In2PAs (R3m, #160) was studied in HSE03, where its average volume per atom equals 27.2 Å3/atom. Within DFT-r2SCAN, Sr4SSe3 (P4/mmm, #123) is found to have an average volume per atom of 30.1 Å3/atom.